Simulation summary

cubic PbTe (lead telluride) in Fm-3m, cubic, (110) slab, 4.5 Å film / DFT-HSE06 / electron affinity (EA): 3.32 eV; vs experiment: PbTe (Fm-3m): electron affinity = 4.7 eV